Computed values

Within RPBE at r2SCAN's lattice, H at an interstitial site adjacent to O-site N in ferroelectric orthorhombic HfO2 (charge +2, at a 3-fold site of O, C1 symmetry, local vibrational mode: the 2nd highest of 4, a bend or wag of H across its bond to N) is found to have a harmonic wavenumber ν̃ of 1334 cm-1.

Within r2SCAN+rVV10, the band of the bend of SiH bonded to three Si (4 modes per cell) at the reacting site after the step H2O(g) → OH* + H* (at two bonded surface atoms (bare Si and bare Si)) on otherwise H-covered Si(110) (1.3 nm² cell) (remark: the product may have lower forms) is found to have a lower end of the band's harmonic frequency range of 614 cm-1 and a harmonic wavenumber of the highest mode in the band of 657 cm-1.

Within DFT (r2SCAN), the oxygen vacancy (V_O) close to the interface of indium-terminated InP(001) with Al2O3 (0.1 Å into the amorphous Al2O3 from interface 1, the upper cation-terminated (001) face of InP against Al2O3, at a site bonded to 1 Al + 2 In) (remark: one site in one model; shallow levels aren't counted; includes a wider rearrangement of the stack; a lower structure may be missing) is found to have an equilibrium charge state with EF = E_VBM of InP of 2 e and a stable charge state at the CBM of InP of 0.00 e.

Within CCSD(T) with a fixed core hole on r2SCAN+rVV10 geometries, an O atom (bonded to H and C; O-C 1.42 Å) of gaseous ethylene glycol (isolated molecule) is found to have an O 1s XPS peak shift in binding energy, referenced to O with 2 bonded H neighbours in H2O vapour of -1.18 eV.

Within r2SCAN with HSE06 band edges, Ta-site Co in ferroelectric LiTaO3 (R3c, rhombohedral) (with the pure elements as reservoirs) (remark: not checked against measurements) is found to have a formation energy with the Fermi level at midgap of 8.33 eV and a most stable charge state with the Fermi level at midgap of -2 e.

Within r2SCAN with HSE06 band edges, Li at an interstitial site in ScAl7N8 (Cm, monoclinic) (an ordered alloy, in the growth that favours it most, with chemical potentials relative to the elements of 0 eV for Li) (remark: a lower state may be missing; not checked against measurements) is found to have a formation energy at the VBM for charge state +1 of -2.08 eV, a formation energy at the VBM for charge state -1 of 8.65 eV and a formation energy with the Fermi level at midgap of 0.59 eV.

A C atom (in C4H12NO3Si; bonded to 3 H and C; C-C 1.51 Å) of the adsorbed product of the step O-SiH2(NEt2)* + O3 → O-SiH2(NEtCHMe-OOOH)* (earlier: SiH2(NEt2)2 binds at O-H and loses NEt2 as HNEt2) on α-cristobalite SiO2(101) with 4.9 Q³ silanols/nm² (coverage 0.61 per nm²) was studied in r2SCAN ΔSCF on r2SCAN+rVV10 geometries (remark: its lab check passed, but had no case like this; the product may have lower forms), where its C 1s core ionization energy (relative to the vacuum level of the surface with no adsorbate, calibrated using one experimental peak) equals 290.83 eV.

a single Ta atom adsorbed on Zn(0001) was studied in RPBE (remark: the same calculation in r2SCAN+rVV10 missed its lab check on metal adatoms), where its E_ads (vs. isolated atom, negative = bound) equals -3.605 eV.

the dissociation of adsorbed SiH3Cl into adsorbed SiH3 and Cl on Br-covered, Si-terminated tetragonal WSi2(112) (6.4 Br nm⁻²) (1.24 nm² cell) was studied in r2SCAN+rVV10//rev-vdW-DF2 (remark: the same calculation in rev-vdW-DF2 missed its lab check on clean surfaces' barriers; the layer has a lower arrangement that the search missed; the surface itself rearranges; the layer rearranges into a higher form than its reference, and a lower one may exist; it binds differently on the clean surface), where its difference in gas-referenced transition-state energy between the covered and clean surfaces (covered − clean) equals 1.47 eV.

An ordered monolayer of the carboxylic acid C5H10O2 (R-COOH → RCOO* + ½ H2, R = butyl) on bare β-Mo2N(001) was studied in rev-vdW-DF2 (remark: not checked against measurements; r2SCAN+rVV10's magnetism here may be an artefact; the uncoated surface has a lower, rebuilt form; a small difference, which magnifies errors), where its incremental reaction energy per added molecule (3.69 → 5.54 nm⁻², negative if exothermic) equals -2.6 eV.

interstitial H defect near the a-SiO2/β-Ga2O3 interface with (-201) orientation (0.1 Å into the β-Ga2O3 from interface 2, bonded to 1 O at charge +1, bonded to 1 Ga at charge -1) was studied in DFT (r2SCAN) (remark: one site in one model; shallow levels aren't counted), where its stable charge across the gap of β-Ga2O3 equals 1 e.

Cr at an interstitial site in zinc-blende GaAs (charge +1, 5 unpaired electrons) was studied in DFT-PBEsol, where its Cr self-force constant (same in all directions) equals 4.1 eV/Å².

the reaction RhCl3* → RhCl2* + Cl* on Si-terminated MnP-type RhSi(011) (axes b < a < c) precovered with 8.2 I per nm² (1.58 nm² cell) was studied in harmonic transition-state theory on RPBE//rev-vdW-DF2 (remark: the layer rearranges into a higher form than its reference, and a lower one may exist; the saddle has no imaginary mode on a rigid slab; may be too fast, as any rise to the separated fragments isn't counted), where its log10(kf/s⁻¹) at 200 °C equals 7.2, its log10(kf/s⁻¹) at 300 °C equals 8.2 and its log10(kf/s⁻¹) at 400 °C equals 8.9.

Within DFT-PBEsol, a missing Al atom adjacent to C at an interstitial site in Al3Zr (I4/mmm, tetragonal) (vacancy on the 4c Al site, D023 structure) (remark: not checked against measurements) is found to have a ΔEf relative to the most stable C site (Al-rich limit set by E_f = 0 for a native defect) of 1.72 eV, a ΔEf relative to the most stable C site (Zr-rich limit set by E_f = 0 for a native defect) of 0.85 eV and a formation energy relative to the most stable C site, at the midpoint of the chemical potential range of 1.29 eV.

the decomposition of SiIOCH(CH3)2* into SiOCH(CH3)2* and I* over Si/Ti-terminated TiSi2(131) in the C54 phase (lattice constants ordered a < b < c) was studied in harmonic transition-state theory on optB88-vdW//rev-vdW-DF2 (remark: the same calculation in rev-vdW-DF2 missed its lab check on barriers), where its log10(kf/s⁻¹) at 200 °C equals 12.4, its log10(kf/s⁻¹) at 300 °C equals 12.4, its log10(kf/s⁻¹) at 400 °C equals 12.4 and its 300 °C reverse rate constant per site at unit coverages, log10(k/s⁻¹) equals 8.5.

Within HSE06 on r2SCAN geometries, an O atom (bonded to 3 In and 1 Zn; 2.36 Å from the defect) at an O vacancy (charge +2; the missing O was bonded to 2 In and 1 Zn; nearest metals In at 2.4 Å, In at 2.4 Å, Zn at 2.7 Å, Zn at 3.0 Å and Zn at 3.4 Å) in indium zinc oxide (amorphous, 1 In per 3 Zn) (remark: such values missed their lab check; a learned potential made the glass) is found to have an oxygen-17 quadrupolar coupling C_Q of 3.89 MHz.

an N vacancy near the interface of SiO2 deposited on the polar faces of Al0.25Ga0.75N (3.2 Å into the Al0.25Ga0.75N from interface 2, the N face, (000-1), of Al0.25Ga0.75N against SiO2, at a site bonded to 2 Al + 2 Ga) was studied in HISS (remark: one site in one model; includes a wider rearrangement of the stack; the same calculation in HSE06 missed its lab check), where its defect transition level (+3/+2) above EV of Al0.25Ga0.75N equals 1.63 eV.

Within PBEsol at r2SCAN's lattice, Ga-site Zn adjacent to Ga-site Si in 3C-GaP (charge 0, Cs symmetry, local vibrational mode: the 2nd highest of 3) is found to have a harmonic vibrational frequency (64-site supercell, single k-point) of 443 cm-1.

An O atom (bonded to 1 In and 3 Zn; 3.81 Å from the defect) at interstitial H (charge +1; as a hydroxyl; nearest metals Zn at 2.3 Å, Zn at 2.4 Å, Zn at 2.5 Å, In at 2.6 Å and Zn at 2.7 Å) in amorphous In-Zn oxide (In:Zn = 1:2) was studied in LAK on r2SCAN geometries (remark: such values missed their lab check; a learned potential made the glass; includes a lasting rearrangement of the glass), where its oxygen-17 quadrupolar coupling C_Q equals -2.17 MHz.

Within rev-vdW-DF2, Al(CH3)3/Ru(10-15) with 1.8 acac nm⁻² preadsorbed (1.69 nm² cell, acac: acetylacetonate) (remark: this method missed its lab check on clean surfaces) is found to have a chemisorption or physisorption energy (negative if bound) of -2.69 eV.

Within harmonic transition-state theory on r2SCAN+rVV10//rev-vdW-DF2, the reaction SiHCl3* → SiHCl2* + Cl* on Ru/Si-terminated CsCl-type RuSi(110) precovered with 7.2 Cl per nm² (0.97 nm² cell) (remark: the same calculation in rev-vdW-DF2 missed its lab check on clean surfaces' barriers; the layer rearranges into a higher form than its reference, and a lower one may exist; an adsorbed state may be short-lived; the surface itself rearranges; DFT didn't follow the whole path) is found to have a 300 °C reverse rate constant per site at unit coverages, log10(k/s⁻¹) of 1.1.

An O atom (bonded to C and Ti, and to Si of the surface; one of 2 alike) of intact adsorbed Ti(OiPr)4 on bare β-Si3N4(0001) (coverage 0.67 per nm²) was studied in r2SCAN ΔSCF on r2SCAN+rVV10 geometries (remark: its lab check passed, but had no case like this; the surface is metastable, as it has a lower form), where its O 1s core ionization energy (relative to the vacuum level of the surface with no adsorbate, calibrated using one experimental peak) equals 538.36 eV.

Within DFT (r2SCAN), an Al vacancy near the pseudomorphic Al0.5Ga0.5N/GaN(0001) interface (1.6 Å into the Al0.5Ga0.5N from interface 1, the Ga face, (0001), of GaN against Al0.5Ga0.5N, at a site bonded to 4 N, Fermi level at the VBM of GaN, against fcc Al) (remark: one site in one model; the defect moves or rebonds away from this site; not checked against measurements) is found to have an E_f (q = +3) of 8.95 eV and an E_f (q = +2) of 9.36 eV.

Within r2SCAN with semicore states, an O atom (bonded to 3 Ga at 1.86 to 1.98 Å) in gallium zinc oxide (amorphous, 5 Ga per 1 Zn) (defect-free, quenched sample 3) (remark: such values missed their lab check; a learned potential made the glass; the sign means little, as η is near 1) is found to have an oxygen-17 quadrupolar coupling C_Q of -5.06 MHz.

Bi diffusion via vacancies in NiSi (Pnma, orthorhombic) (on Si's site, paired with a vacancy of Si, axes b < a < c, rich limits set by the pure elements or spontaneous vacancies, ignoring other compounds) was studied in optB86b-vdW on r2SCAN geometries (remark: the same calculation in r2SCAN missed its lab check; diffusion in real samples may be far faster), where its activation energy of diffusion with equilibrium vacancies, Ni-rich equals 1.56 eV and its activation energy of diffusion with equilibrium vacancies, Si-rich equals 2.54 eV.

Within HSE06 on r2SCAN geometries, an O atom (bonded to 2 In and 2 Zn; 3.71 Å from the defect) at an O vacancy holding one H (charge +1; as H on metal; the missing O was bonded to 3 In and 1 Zn; nearest metals In at 2.1 Å, In at 2.2 Å, In at 2.5 Å, Zn at 2.7 Å and In at 3.6 Å) in indium zinc oxide (amorphous, 2 In per 1 Zn) (remark: such values missed their lab check; a learned potential made the glass; includes a lasting rearrangement of the glass) is found to have an oxygen-17 quadrupolar coupling C_Q of -3.24 MHz.

gaseous WF2Cl2 (name: dichlorodifluorotungsten) was studied in G0W0@ωB97X-D3(BJ)//ωB97X-D3(BJ) (remark: not checked against measurements), where its binding energy of occupied level 1 counted down from the HOMO, degenerate levels counted once equals 8.7 eV, its binding energy of occupied level 2 counted down from the HOMO, degenerate levels counted once equals 12.1 eV, its binding energy of occupied level 3 counted down from the HOMO, degenerate levels counted once equals 12.4 eV, its binding energy of occupied level 4 counted down from the HOMO, degenerate levels counted once equals 12.6 eV, its binding energy of occupied level 5 counted down from the HOMO, degenerate levels counted once equals 13.0 eV and its binding energy of occupied level 6 counted down from the HOMO, degenerate levels counted once equals 13.1 eV.

Within DFT (r2SCAN), a Ga atom (bonded to 5 O; 3.29 Å from the defect) at an O vacancy with one H 2.1 Å away (charge -1; as H on metal; the missing O was bonded to 1 Ga and 2 Zn; the metals nearest to the vacant site are Zn at 1.4 Å, Ga at 1.6 Å, Zn at 2.8 Å, Zn at 3.4 Å and Zn at 3.6 Å) in a-InGaZnO4 (remark: such values missed their lab check; a learned potential made the glass; metals trap two of the electrons, and in HSE06 such forms are almost never as stable as charge +1) is found to have a ⁷¹Ga QCC (C_Q) of -16.7 MHz and a ηQ of 0.09.

Within HSE06 (relaxed in HSE06), amorphous In-Ga-O (In:Ga = 1:5) containing one interstitial O2 molecule (at a site beside a void where it rests at charge 0 as a triplet O2 molecule, with O bonded to no metal, and O bonded to no metal) (remark: a learned potential made the glass; not checked against measurements, and a related check on crystals missed; one site in one model) is found to have a U_eff of -0.45 eV.

Within r2SCAN+rVV10//rev-vdW-DF2, PtHF5(ads) → PtF5(ads) + H(ads) on the Pt(111) surface (remark: the same calculation in rev-vdW-DF2 missed its lab check; the path may rise further; only an estimate, as no saddle converged; further bonds break past the saddle) is found to have an ETS − EIS, with the adsorbed reactant as initial state of 0.98 eV.

An O atom (bonded to C and Si, and to Cu of the surface; one of 2 alike) of intact adsorbed SiMe2(OMe)2 on pristine Cu(111) (coverage 1.14 per nm²) was studied in r2SCAN on r2SCAN+rVV10 geometries, where its Q_Bader of O (ground state) equals -1.38 e.

P trapped at a vacancy of Ir in IrSi (Pnma, orthorhombic) was studied in r2SCAN+rVV10 on rescaled r2SCAN geometries (remark: not checked against measurements; the lowest interstitial has a host atom off its site, which may take a high barrier to reach; in the undisturbed crystal it would dissolve less, bind to vacancies more strongly and perhaps move faster), where its common logarithm of the vacancy content per matrix atom that puts half of the P in P–vacancy complexes at 100 °C equals -26.2, its common logarithm of the vacancy content per matrix atom that puts half of the P in P–vacancy complexes at 400 °C equals -14.4 and its common logarithm of the vacancy content per matrix atom that puts half of the P in P–vacancy complexes at 800 °C equals -8.9.